DFT results

Compound	Space group	System	observed	Theory	Remark	Result
monoclinic ordered Sn0.4375Si0.5625	Cm	B_{Si} (site 3 of 9), substituted fraction x = 1/27	-	GGA-PBEsol	doubtful	energy of substitution 0.67 eV
tetragonal Ni2CuIn	I4/mmm	-	-	GGA-PBEsol	-	formation energy from the elements -0.10 eV per atom
(0001) rhombohedral rhodium surface	R-3m	6.5 Å thin film	Rh (fcc, Fm-3m): work function 4.98 eV (298 K)	r²SCAN	-	work function 5.05 eV
V4N3	-	thin (100)-oriented layer, about 8 Å thick, with niobium in place of the outermost vanadium	-	HSE06	-	calculated bandgap energy 0.00 eV
monoclinic MgAgInSeS2	Cm	-	-	CAM-B3LYP	doubtful: it includes the strain energy of another functional's geometry	ΔH_mix relative to MgAgInSe3 (Cm) and MgAgInS3 (Cm) 12.45 meV atom⁻¹
monoclinic GaAl3B2P6	C2	Se_{P} (next to 2 Al and 2 B), substituted fraction x = 1/18	-	LDA	doubtful: it includes the strain energy of another functional's geometry	energy of substitution 0.52 eV
orthorhombic Sc5Si2Sb	Fmmm	Hf_{Sc} (9-fold site), substituted fraction x = 1/20	-	GGA-PBEsol	-	average DOS within approximately ±0.4 eV of the Fermi level 1.200 states/eV per atom
monoclinic beryllium diphosphide	C2/c	-	-	MACE-MPA-0 (machine-learned potential)	-	formation energy from the elements -0.34 eV per atom
(100) tetragonal Sr2Cu2ZnO2Se2 surface	I4/mmm	4.0 Å thin film	-	LDA	-	IP 3.20 eV
tetragonal Hf3Pd5	P4/mmm	Ni_{Pd} (site 2 of 3), substituted fraction x = 1/20	-	r²SCAN	-	energy of substitution 0.71 eV
orthorhombic CsFeF4	Pbcm	Rb_{Cs}, substituted fraction x = 1/4	-	GGA-PBEsol	not the ground state	lattice parameter a 6.394 Å; b 7.774 Å; lattice constant c 7.826 Å; average of the 11 shortest interatomic distances from the doping site 3.143 Å; volumetric strain based on volume per atom -2.005 %
Nb3WMo2	Cm	(010) surface, 4.8 Å film	-	PET-OMat-S (machine-learned potential)	-	γ_surf 2.88 J m⁻²
eta-Ti4Cu2O	-	-	-	HSEsol	-	maximum local spin moment 0.443 Bohr magnetons
triclinic Sc5O2	P-1	Mo_{Sc} (site 3 of 3), substituted fraction x = 1/20	-	PET-OMAD-S (machine-learned potential)	-	energy of substitution 1.84 eV
orthorhombic V2NbMoTe8	Pmm2	Sn_{V} (site 1 of 2), substituted fraction x = 1/4	-	r²SCAN	-	average DOS within approximately ±0.4 eV of the Fermi level 0.481 states/eV per atom; spin polarisation in the vicinity of the Fermi level 6.05 %; maximum local spin moment 1.589 Bohr magnetons
(10-10) hexagonal Ta2Ni3Zn surface	P6_3/mmc	4.2 Å thin film	-	r²SCAN	-	average nearest-neighbour interatomic distance 2.410 Å; distance between the top and bottom atomic planes of the slab 2.898 Å; smallest interatomic separation 2.310 Å
(100) tetragonal Ti2Pd2In surface	P4/mbm	14.7 Å thin film	-	SOGGA	doubtful: it includes the strain energy of another functional's geometry	γ_surf 2.06 J m⁻²
CaY2HfP4	P2/m	-	-	GGA-PBEsol	-	average DOS within approximately ±0.4 eV of the Fermi level 0.172 states/eV per atom
Pd4NiCu3	P4/mmm	Li substituting for Cu (site 2 of 3), 1 in 12	-	r²SCAN	-	energy of substitution -0.67 eV
MgCd7O8	P3m1	-	-	GGA-PBEsol	-	calculated occupied-unoccupied gap 0.060 eV
trigonal HfNb2C3	P-3m1	-	-	r2SCAN+SOC	-	average DOS within approximately ±0.4 eV of the Fermi level 0.289 states/eV per atom
pyrochlore Sc2Mn2O7	-	-	-	GAM	-	calculated largest spacing between adjacent energy levels near the Fermi level 1.126 eV; calculated occupied-unoccupied gap 1.126 eV
alpha-gallium oxide	R-3c	Cr_{Ga}, substituted fraction x = 1/16	-	r2SCAN+rVV10	-	net spin magnetic moment per cell 3 Bohr magnetons; maximum local spin moment 2.556 Bohr magnetons
Ti5VRh6	Immm	(001) surface, 18.1 Å film	-	GGA-PBEsol	-	work function 4.40 eV